indium(II) telluride-II, Ge substitutional on In (GeIn), on 1 of 16 sublattice sites / hybrid DFT (HSE06) / electronic DOS in a window of about ±0.4 eV centered on the Fermi energy 0.384 states/eV per atom
barium titanium oxide (Ba3Ti4O9) (space group R-3m, #166) / SCAN / electronic DOS in a window of about ±0.4 eV centered on the Fermi energy 0.332 states/eV per atom / spin polarisation near the Fermi level 57.17 % / largest atomic spin magnetic moment 0.847 μB
Ni7SiAl8 (space group Fd-3m, #227), well-separated dopants / hybrid DFT (HSE06) / electronic DOS in a window of about ±0.4 eV centered on the Fermi energy 0.236 states/eV per atom
hexagonal Sb2Te (space group P-3m1) / rVV10 / electronic DOS in a window of about ±0.4 eV centered on the Fermi energy 0.167 states/eV per atom
cesium potassium hafnium telluride (CsK3Hf4Te8) (space group R3m, #160) / hybrid DFT (HSE06) / electronic DOS in a window of about ±0.4 eV centered on the Fermi energy 0.395 states/eV per atom / mixing energy relative to KHfTe2 and CsHfTe2 in the R3m structure 8.153 meV atom⁻¹
D024 TiPt3, Mg substitutional on Ti (MgTi) (site 2 of 2), on 1 of 12 sublattice sites / hybrid DFT (HSE06) / electronic DOS in a window of about ±0.4 eV centered on the Fermi energy 0.338 states/eV per atom
Ti7VSi8 (space group Pmmm) / vdW-DF-cx / electronic DOS in a window of about ±0.4 eV centered on the Fermi energy 0.647 states/eV per atom
titanium tantalum aluminum carbide (Ti3TaAl2C2) (space group P3m1, #156) / DFT (LDA) / electronic DOS in a window of about ±0.4 eV centered on the Fermi energy 0.374 states/eV per atom
hafnium zirconium molybdenum sulfide (HfZrMoS6) (space group P312, #149) / DFT-PBEsol / electronic DOS in a window of about ±0.4 eV centered on the Fermi energy 0.627 states/eV per atom
VIrRh2 (space group P4/mmm) / DFT (r2SCAN) / electronic DOS in a window of about ±0.4 eV centered on the Fermi energy 0.625 states/eV per atom
Ni2CuAl intermetallic (space group I4/mmm, #139) / DFT-PBEsol / electronic DOS in a window of about ±0.4 eV centered on the Fermi energy 0.406 states/eV per atom
tungsten vanadium oxide (WVO4) (space group I41md, #109), N substitutional on O (N_O) (next to 2 V and 1 W), x_N = 12.5% / r²SCAN-L / electronic DOS in a window of about ±0.4 eV centered on the Fermi energy 0.360 states/eV per atom
TaNi4Cu (space group F-43m), Fe substituting for Ni, 1 in 16 / DFT-PBEsol / electronic DOS in a window of about ±0.4 eV centered on the Fermi energy 0.756 states/eV per atom / spin polarisation near the Fermi level -7.02 % / total spin magnetic moment of the cell 1.372 μB / largest atomic spin magnetic moment 1.291 μB
hafnium tantalum niobium carbide (Hf2Ta2NbC5) (space group I4/mmm, #139) / hybrid DFT (HSE06) / electronic DOS in a window of about ±0.4 eV centered on the Fermi energy 0.243 states/eV per atom
LaY2ScIn4 intermetallic (space group R-3m, #166), neutral vacant Sc site (VSc), 32 atoms/cell / hybrid DFT (HSE06) / electronic DOS in a window of about ±0.4 eV centered on the Fermi energy 0.498 states/eV per atom
Fe3Co2Ni3 intermetallic (space group P3m1, #156), Mn substitutional on Fe (MnFe) (site 1 of 3), x_Mn = 16.7% / optB86b-vdW / electronic DOS in a window of about ±0.4 eV centered on the Fermi energy 1.311 states/eV per atom / spin polarisation near the Fermi level -20.07 % / total spin magnetic moment of the cell 19.36 μB / largest atomic spin magnetic moment 2.302 μB
CaLaCo4 intermetallic (space group F-43m, #216), neutral Co antisite on the Ca site (CoCa), 24 atoms/cell / AM05 / electronic DOS in a window of about ±0.4 eV centered on the Fermi energy 1.475 states/eV per atom / spin polarisation near the Fermi level -68.32 % / total spin magnetic moment of the cell 20.64 μB / largest atomic spin magnetic moment 1.656 μB
Fe5Sb3As (space group Imm2) / DFT-PBEsol / electronic DOS in a window of about ±0.4 eV centered on the Fermi energy 0.878 states/eV per atom / spin polarisation near the Fermi level -33.68 % / largest atomic spin magnetic moment 2.115 μB / mixing energy relative to Fe5Sb4 and Fe5As4 in the Imm2 structure 20.51 meV atom⁻¹
CoNi3Al4 intermetallic (space group Pmmm, #47), Sn substitutional on Al (SnAl) (next to 4 Co and 4 Ni), on 1 of 16 sublattice sites / OFR2 / electronic DOS in a window of about ±0.4 eV centered on the Fermi energy 0.495 states/eV per atom / spin polarisation near the Fermi level -2.73 % / total spin magnetic moment of the cell 2.064 μB / largest atomic spin magnetic moment 0.519 μB
Hf2Zr2Co2In5 intermetallic (space group P2/m, #10) / r²SCAN+rVV10 / electronic DOS in a window of about ±0.4 eV centered on the Fermi energy 0.483 states/eV per atom
rhodium silicide (Rh2Si) (space group Pnma, #62), Sn substitutional on Si (SnSi), on 1 of 8 sublattice sites / r²SCAN+SOC / electronic DOS in a window of about ±0.4 eV centered on the Fermi energy 0.646 states/eV per atom
Zr6RhBi2 intermetallic (space group P-62m, #189), Pb substitutional on Bi (PbBi), on 1 of 6 sublattice sites / TM / electronic DOS in a window of about ±0.4 eV centered on the Fermi energy 0.899 states/eV per atom
Ru2CoNi2Al3 intermetallic (space group R3m, #160), neutral vacant Co site (VCo), 32 atoms/cell / DFT-PBEsol / electronic DOS in a window of about ±0.4 eV centered on the Fermi energy 0.683 states/eV per atom / spin polarisation near the Fermi level -31.75 % / total spin magnetic moment of the cell 8.329 μB / largest atomic spin magnetic moment 1.756 μB
magnesium lanthanum rhodium germanide (MgLaRhGe2) (space group I-4m2, #119) / optB88-vdW / electronic DOS in a window of about ±0.4 eV centered on the Fermi energy 0.533 states/eV per atom